Within r2SCAN meta-GGA, an O atom (bonded to 1 In, 1 Ga and 2 Zn at 1.90 to 2.30 Å) in amorphous InGaZnO4 cooled from the melt at 3 K/ps (sample 3, generated by quenching, no defect introduced) (remark: such values missed their lab check; a learned potential made the glass) is found to have a quadrupole coupling C_Q of ¹⁷O of -3.20 MHz and a field-gradient asymmetry η of 0.72.